With r2SCAN with HSE06 band edges, we obtain for Pd5B2/4H-SiC (0001) (remark: this method failed its lab check) an n-SBH of 1.48 eV and a p-SBH of 1.66 eV.
With r2SCAN with HSE06 band edges, we obtain for Yb/In2AsP (001) (remark: this method failed a lab check: a barrier's change between two contacts on one III–V crystal; this method failed a lab check: a barrier's change between two nitrides or other such compounds on Si or Ge) an n-SBH of -0.45 eV and a p-SBH of 1.20 eV.
With r2SCAN with hybrid band edges, we obtain for the a-Hf0.5La0.5O1.27N0.32/In2AsP interface (remark: a learned potential made the glass; this method failed its lab check) a conduction band discontinuity (insulator relative to the semiconductor) of 2.734 eV and a valence band discontinuity (hole barrier) of 0.947 eV.
Calculations on the a-Sc0.7Ca0.3O1.35/Si interface with r2SCAN with hybrid band edges (remark: a learned potential made the glass; this method failed its lab check) yield a conduction band discontinuity (insulator relative to the semiconductor) of 1.693 eV and a valence band discontinuity (hole barrier) of 2.948 eV.
Calculations on Fd-3m Si (100) with a Pm-3m ScPd3 (100) overlayer with r2SCAN+rVV10 with HSE06 band edges (remark: this method failed a lab check: a barrier's change between two metals on one substrate) yield an n-SBH of 0.76 eV and a p-SBH of 0.35 eV.
With r2SCAN+rVV10 with HSE06 band edges, we obtain for Au(001) on Al2SiO5(101) (andalusite structure) an n-SBH of 3.53 eV.
Calculations on Y3Si5/CdTe (001) with r2SCAN with HSE06 band edges (remark: this method failed a lab check: a barrier's change between two contacts on one III–V crystal; this method failed a lab check: a barrier's change between two nitrides or other such compounds on Si or Ge) yield an n-SBH of 0.15 eV and a p-SBH of 1.09 eV.
With r2SCAN+rVV10 with HSE06 band edges, we obtain for R-3m Bi4Se3(0001) on Pbam Ca2SnO4(010) (remark: this method failed a lab check: a barrier's change between two metals on one substrate) an n-SBH of 1.66 eV and a p-SBH of 2.82 eV.